1. gas-phase dissociation SiCpF3⁺ → SiF3⁺ + Cp: ωB97M-V//ωB97X-D3(BJ) (remark: not checked against measurements) dissociation energy at 0 K 3.91 eV
2. isolated W adatom on W(110) biaxially stretched by 3%: r2SCAN+rVV10 (remark: this method missed its lab check on metal adatoms) adsorption energy relative to the free atom (negative = bound) -7.142 eV
3. Li–As pair (neutral atoms, isolated), lowest state found, head-on (180° c.m. scattering), c.m. energies: scalar-relativistic PBE0 (remark: not checked against measurements) r_min at 1 eV 1.685 angstrom, r_min at 3 eV 1.521 angstrom, r_min at 10 eV 1.208 angstrom, r_min at 30 eV 0.915 angstrom, r_min at 100 eV 0.659 angstrom, r_min at 300 eV 0.4579 angstrom
4. reaction Ru(CH3)Cp(CO)2(g) + 5 NH3(g) → Ru(s) + 5 HCN(g) + 2 CO(g) + 7 H2(g) + CH4(g): ωB97M(2) with measured sublimation enthalpies (remark: the same calculation in ωB97M-V missed its lab check) ΔH_r at 298 K 8.79 eV
5. otherwise H-covered Si(001)-2×1 with rebonded SB steps, reaction PH2* + H* → PH* + H2(g) (elimination from an adsorbed fragment; the group's H leaves with the other site's H) at two neighbouring rebonded atoms at a step's foot (Si-PH2 and Si-H), 4.73 nm² cell: transition-state theory on rev-vdW-DF2//r2SCAN+rVV10 (remark: not checked against measurements; the saddle may be that of another motion) log₁₀ of the first-order rate constant for barrier crossing at 400 °C, in s⁻¹ -1.5, log₁₀ of the first-order rate constant for barrier crossing at 600 °C, in s⁻¹ 2.4, log₁₀ of the first-order rate constant for barrier crossing at 800 °C, in s⁻¹ 4.9, log₁₀ of the first-order rate constant for barrier crossing at 1000 °C, in s⁻¹ 6.6
6. one Al atom on a free-standing trigonal-prismatic (1H) WSe₂ monolayer missing two adjacent Se atoms from its upper face: RPBE on r2SCAN+rVV10 geometries (remark: the same calculation in r2SCAN+rVV10 missed its lab check) adsorption energy at the most stable site, relative to the isolated atom (positive = bound) 2.03 eV, energy at the penetration transition state, referenced to the free atom 0.56 eV, energy at the most stable site relative to an adatom on the pristine sheet -1.65 eV, relative energy of the pass-through transition state (zero: adatom on pristine sheet) 0.94 eV
7. m-HfO₂ (P21/c) with Zr on 50% of cation sites, layered dopant ordering in contiguous cation planes normal to the polar-phase c axis, no applied stress or strain, modeled with a Hf₁₆Zr₁₆O₆₄ cell: HSE06 calculated electronic band gap (counting any defect levels) 5.42 eV
8. N–Sn pair (neutral atoms, isolated), lowest state found, head-on (180° c.m. scattering), c.m. energies: scalar-relativistic PBE0 (remark: not checked against measurements) r_min at 1 eV 1.506 angstrom, r_min at 3 eV 1.444 angstrom, r_min at 10 eV 1.314 angstrom, r_min at 30 eV 1.132 angstrom, r_min at 100 eV 0.880 angstrom, r_min at 300 eV 0.657 angstrom